First-principles data

Calculations on a C substitutional on O (CO) in rutile GeO2 with DFT-HSE06 yield a distance from the C atom to its nearest neighbour, O (charge +6) of 1.25 Å, a displacement of the C atom from the lattice site (charge +6) of 1.67 Å, a distance from the C atom to its nearest neighbour, O (charge +4) of 1.40 Å, a displacement of the C atom from the lattice site (charge +4) of 1.85 Å, a distance from the C atom to its nearest neighbour, O (charge +2) of 1.48 Å and a displacement of the C atom from the lattice site (charge +2) of 1.29 Å.